First-principles data

[PBEsol] a-SiO₂ surface at a coverage of 4.1 OH/nm², band of the Si-O stretch of OH bonded to Si (mixed with the bend of OH bonded to Si; motion of the slab's own bonds; the highest in wavenumber of 3 such; one mode per cell) at the reacting site after the step O-H* + SiMe3Cl → O-SiMe3* + HCl, cell covering 1.5 square nanometres (remark: such values missed their lab check in r2SCAN+rVV10; one small patch, and a learned potential made the glass; the product may have lower forms): harmonic wavenumber = 1059 cm-1
[PBEsol at r2SCAN's lattice] silicon, N–S defect pair (Nᵢ–S(Si)), charge 0, Cs symmetry, local vibrational mode: the highest of 3 (remark: may depend on the cell's size and k-points): harmonic wavenumber = 1013 cm-1
[r2SCAN+rVV10] hydroxylated monoclinic HfO2(-111), with 2.3 terminal OH and 2.3 bridging OH per nm², band of the bend of OH bonded to Al and Hf (the higher in wavenumber of 2 such; one mode per cell) at the reacting site after the step O-H* + AlEt3 → O-AlEt2* + C2H6, 1.3 nm² cell (remark: such values missed their lab check in r2SCAN+rVV10; the product may have lower forms): harmonic wavenumber = 967 cm-1
[r2SCAN] gallium nitride, N–Sc defect pair (Nᵢ–Sc(Ga)), charge +2, Cs symmetry, local vibrational mode: the highest of 3, mainly a stretch of N-N: harmonic wavenumber = 1858 cm-1, harmonic wavenumber (¹⁵N in place of ¹⁴N at the defect's N) = 1827 cm-1, harmonic wavenumber (¹⁵N in place of ¹⁴N at an N 1.18 Å from the defect's N) = 1827 cm-1